rev-vdW-DF2//r2SCAN+rVV10 gives the etch step PF3(g) → F (on 1 Ti) + PF2 (on 1 O and 1 Ti) (PF3 breaking its P-F bond) on pristine (101) facet of anatase TiO2 (1.16 nm² cell) (remark: not checked against measurements) an adsorption energy before reaction (negative if bound) of -0.40 eV and a reaction energy (from the separated reactants to the product) of -0.99 eV.